DFT results

compound  system  functional  remark  result
gas-phase reaction Ag(Me-amd) → Ag + Me-amd  Me-amd: N,N'-dimethylacetamidinato  PBE0-D3(BJ)  not checked against measurements  BDE_298 171.8 kJ mol⁻¹; reaction entropy at a temperature of 298 K and a pressure of 1 bar 125 J/(mol K)
excess K atom in non-crystalline Ti₃₇Al₂₇C₃₆  geometry-optimized from the largest cavities, site average  RPBE on r²SCAN geometries  the same calculation in r2SCAN missed its lab check; a learned potential made the glass; the glass settled further at some sites; other atoms move most in some hops; some hops end in hardly any well; single hops understate the barrier to diffusion  minimum single-hop barrier 1.41 eV; solution energy at the transition state of the lowest-barrier hop (bulk K reference) 4.50 eV